Simulation summary

Ba2Fe6O11 in C2, no. 5
functional: HSE06
computed minimum direct band gap: 4.17 eV
crystal density: 4.44 g/cc
energy above the lowest-energy combination of other phases: 66 meV per atom

Mn3In5O12 in P-6m2, no. 187
functional: r2SCAN
crystal density: 6.42 g/cc
energy above the lowest-energy combination of other phases: 35 meV per atom
E_coh per atom: 4.69 eV atom⁻¹

HfMn2B4 in Immm, no. 71
functional: r2SCAN
net magnetic moment μ: 0.69 μB/atom

SrMn3O4 in P21, no. 4
functional: r2SCAN+U
maximum local magnetic moment: 4.11 Bohr magnetons
μ_0M_s: 0.00 T
energy by which FM order is favored over the best competing order: -88.2 meV per magnetic atom

NiFe2SiO6 in C2/m
functional: r2SCAN+U
maximum local magnetic moment: 4.03 Bohr magnetons
μ_0M_s: 0.12 T
energy by which FM order is favored over the best competing order: -112 meV per magnetic atom

TiV2Se3 in P63/mmc
functional: r2SCAN+rVV10
ΔH_f: -1.11 eV atom⁻¹

SnS3 in P1
functional: r2SCAN+rVV10
crystal density: 3.69 g/cc
energy above the lowest-energy combination of other phases: 14 meV per atom
E_coh per atom: 3.55 eV atom⁻¹

InSiS in R3m, no. 160
functional: r2SCAN+rVV10
computed minimum direct band gap: 1.15 eV